First-principles data

K2IF (space group P4/nmm) by r2SCAN+rVV10 -> hole mass (in the ab plane) 2.1 m_e, hole mass (along c) 16 m_e
Sr5Ru2N7 (space group P-1) by r2SCAN shifted to the HSE06 gap -> refractive index at long wavelengths 2.91, electronic permittivity 8.46, refractive index at 589 nm 2.74, birefringence at long wavelengths 0.435, birefringence at 589 nm 0.805, onset of direct absorption at 1 per μm 1.44 eV